Crystal  Space group  Theory  γ_surf [J/m^2]
Ti5B4S3 (10-13)  P-6m2  DFT-PBEsol  2.4